Calculated properties

Crystal, Case, Method, Remark, TS Al···O distance (bond cleavage) [angstrom], "Imaginary frequency of the transition state (magnitude, rigid slab) [1/cm]", Transition-state net Bader charge of the adsorbate [e], Change in forward activation energy on including zero-point energy [eV]
reaction Al(hfac)* → Al* + hfac* on Rh(111), hfac: hexafluoroacetylacetonate, rev-vdW-DF2, -, 2.95, 61, 0.01, -0.04
decomposition of adsorbed Al(acac)(CH3) to adsorbed Al(CH3) and an adsorbed acetylacetonate ligand on the Al/Sc-terminated (111) surface of Al3Sc, acac: acetylacetonate, rev-vdW-DF2, DFT didn't follow the whole path, 1.82, 122, -1.98, 0.00
ligand loss from adsorbed Al(CH3CH(CH3)O) yielding one Al adatom and adsorbed CH3CH(CH3)O on Al-terminated Al3Ti(110), -, rev-vdW-DF2, -, 2.03, 20, -0.70, -0.03
surface reaction AlH(acac)(ads) → AlH(ads) + acac(ads) on Al/Ni-terminated NiAl(110), acac: acetylacetonate, rev-vdW-DF2, -, 2.68, 110, -0.20, -0.07